| Formula | Case | Functional | Remark | Kinetic energy carried by the projectile 58 fs into the trajectory [eV] | Kinetic energy carried by the projectile 99.3 fs into the trajectory [eV] | Kinetic energy carried by the projectile 140.2 fs into the trajectory [eV] | Kinetic energy carried by the projectile 182 fs into the trajectory [eV] | Kinetic energy carried by the projectile 263.6 fs into the trajectory [eV] | Kinetic energy carried by the projectile 303.8 fs into the trajectory [eV] |
|---|---|---|---|---|---|---|---|---|---|
| F-modified Si(100) (13.5 F nm⁻² added to the bare p(2×2) buckled-dimer reconstruction) | one impact of a neutral 25 eV Cl atom, along the surface normal, aiming point 0.1 Å from the uppermost Si atom, trajectory missing F 0.8 Å above the top by 1.30 Å and F 0.6 Å above the top by 1.50 Å, 0 K slab, depth d > 0 below the host's highest atom, d < 0 above it | r²SCAN molecular dynamics | one trajectory, not a mean | 0.76 | 0.07 | 0.17 | 0.31 | 0.16 | 0.16 |